Simulation summary

r2SCAN+rVV10 gives Tl2NpGeSe4 [#10] an energy of formation of -0.84 eV per atom.